LDA predicts that Ti₂MnCdC in P4/mmm has a DOS within ~0.4 eV of E_F of 0.808 states/eV per atom.
optB88-vdW predicts that CaPdAgSn₂ in F222 (I4̄m2 configuration) has a DOS within ~0.4 eV of E_F of 0.459 states/eV per atom.
r2SCAN predicts that MnPt₃ in P4/mmm ((001)-plane biaxial strain: +1.6%) has a DOS within ~0.4 eV of E_F of 0.868 states/eV per atom, a largest atomic spin magnetic moment of 3.940 μ_B and an average of the two in-plane principal stresses (tension taken as positive) of 4.192 GPa. Measurements on unstrained MnPt3 (Pm-3m) find an ordered moment of 3.72 μB (for Mn, Mn site, incompletely ordered alloy, polarized neutron diffraction).
r2SCAN gives SrMnSn3 in Pm-3m (on the lattice of SrMnGa3) a DOS within ~0.4 eV of E_F of 0.397 states/eV per atom, a spin polarization P close to the Fermi level of 21.42 %, a VRH shear modulus G of 42.79 GPa, an E_VRH of 116.0 GPa, a single-crystal elastic constant C11 of 292.6 GPa and a single-crystal elastic constant C12 of 55.29 GPa.
optB88-vdW gives RhGe4 in P3121 (remark: doubtful: the average over energy may be far from the value at the Fermi level itself, and can even change the other way) a DOS within ~0.4 eV of E_F of 0.266 states/eV per atom.
r2SCAN gives Co₃GeSi in Cmcm (ferromagnetically ordered) a DOS within ~0.4 eV of E_F of 0.503 states/eV per atom, a spin polarization P close to the Fermi level of -20.84 % and a largest atomic spin magnetic moment of 0.930 μ_B.
MVS gives Y₆NbSe₁₂ in R3̄ ((0001)-plane biaxial strain: -3%) a DOS within ~0.4 eV of E_F of 0.436 states/eV per atom.
PBEsol gives Ni₄Au₃ in I4/mmm (ferromagnetically ordered) a DOS within ~0.4 eV of E_F of 1.193 states/eV per atom, a spin polarization P close to the Fermi level of -53.62 %, a VRH shear modulus G of 43.42 GPa, an E_VRH of 121.2 GPa, a single-crystal elastic constant C11 of 251.3 GPa and a single-crystal elastic constant C12 of 162.7 GPa.